[DFT-r2SCAN] hexagonal InN (P63mc) in which Si substitutes for 1.39% of the In (dopant concentration 4.5×10²⁰ cm⁻³), neutral impurities periodically arranged on sites of 3m symmetry, cell dimensions from r2SCAN for the undoped crystal (remark: not checked against measurements): average Si nearest-neighbor distance = 1.807 Å, shortest bond length around Si = 1.805 Å, longest Si nearest-neighbor bond length = 1.808 Å, magnitude of the Si off-centring from the lattice site = 0.01 Å, average first-shell distance around the replaced atom in the undoped lattice = 2.163 Å